Calculations on the V_{Al}⁰ defect (site 3 of 4) in Al4In2N3P3 [P3m1, trigonal] (vs. pure elements, 48 atoms/cell) with SCAN+rVV10 (remark: doubtful: it includes the strain energy of another functional's geometry) yield a formation enthalpy of 5.31 eV.
Calculations on a thin film exposing the (010) face of BBrMg2N2 (thickness ≈ 10 Å, Ga substituted for the outermost B) with vdW-DF3-opt2 yield a computed electronic band gap of 1.81 eV.